Computed values

Compound & Space group & Method & Enthalpy of formation [eV per atom] \\
\hline
LaAu$_2$InSn & P4/nmm, no. 129 & r2SCAN & -0.7 \\
PtAu$_8$Zn$_2$ & C2/m, no. 12 & r2SCAN & -0.1 \\
Mg$_6$Rh$_2$Ir & P$\bar{3}$m1, no. 164 & r2SCAN & -0.3 \\
C2H9Cl2N5 & P21/c & r²SCAN+rVV10 & -0.5 \\
Hf$_4$Ru$_3$Pd & Pmmm, no. 47 & r2SCAN & -0.8 \\
La$_{12}$Mn$_3$Al$_4$Se$_{28}$ & P1, no. 1 & r²SCAN+rVV10 & -1.9 \\
Rb2BiPaO6 & Fm-3m & r2SCAN & -2.3 \\
Y$_8$AuAs$_3$Te$_4$ & R$\bar{3}$m, no. 166 & r²SCAN+rVV10 & -1.6 \\
Ba$_6$Pd$_2$TlBr$_3$ & C2/m, no. 12 & r²SCAN+rVV10 & -1.2 \\
NaCmSe$_2$ & R$\bar{3}$m, no. 166 & r²SCAN+rVV10 & -1.9 \\
K$_3$PaTi$_2$Te$_6$ & C2/m, no. 12 & r²SCAN+rVV10 & -1.1 \\
CoSbSe & Pmn2$_1$, no. 31 & r2SCAN & -0.3 \\
CrNi6Pt2 & C2/m & r2SCAN & -0.1 \\
ScAu$_6$In & C2/m, no. 12 & r2SCAN & -0.4 \\
Cs$_3$RbAu$_2$H$_6$ & P$\bar{3}$m1, no. 164 & r²SCAN+rVV10 & -0.3 \\
Li4Fe2SiO7 & P-1 & r²SCAN+U & -2.2 \\
Mg$_2$InUS$_6$ & R3, no. 146 & r2SCAN & -1.4 \\
CaYMg17 & R3m & r2SCAN & 0.0 \\
AgCrZrS$_4$ & P2/m, no. 10 & r2SCAN & -1.2 \\
ScZr2Co3 & P4/mmm & r2SCAN & -0.3 \\
In2BiTe & R-3m & r²SCAN+rVV10 & -0.2 \\
FeAlO4 & I41md & r²SCAN+U & -1.9 \\
monoclinic Ga3ThBr7 & Cm & r²SCAN+rVV10 & -1.1 \\
Mo$_2$MnSnN & P4/mmm, no. 123 & r2SCAN & -0.1 \\
Ba$_2$Pd$_2$Sn & Fdd2, no. 43 & r2SCAN & -0.8 \\
ScTiAs$_2$ & R$\bar{3}$m, no. 166 & r2SCAN & -1.3 \\
Ca$_2$Ni$_4$GeSi & P$\bar{3}$m1, no. 164 & r2SCAN & -0.5 \\
Rh2Sb & Pnma & r2SCAN & -0.4 \\
VCr$_5$Ir$_6$ & Immm, no. 71 & r2SCAN & -0.3 \\
NiIr2Sn4 & R-3m & r2SCAN & -0.2 \\
GaCrS3 & Pnma & r2SCAN & -0.9 \\
NpF$_3$ (neptunium trifluoride) & P6$_3$/mmc, no. 194 & r²SCAN+U & -4.2 \\